DFT results

Cr3Ni2 (space group P4/mmm); GGA-PBEsol (remark: doubtful; without LO-TO splitting); ω_max(Γ) 292 cm⁻¹
Hg4Zn2SeTe5 (space group Cm); PET-MAD-S 1.6 (machine-learned potential) (remark: without LO-TO splitting); ω_max(Γ) 177 cm⁻¹